Calculated properties

Compound, System, Functional, Remark, Shortest Cl(adsorbate)-Al(surface) bond length [Å], Largest Si-Cl bond length change upon adsorption [Å]
SiCl4 adsorbed on bare amorphous Al2O3, "coverage 0.90 per nm², intact", r2SCAN+rVV10, "one small patch, and a learned potential made the glass; at best metastable, as a reacted form is lower in r2SCAN+rVV10", 2.75, 0.055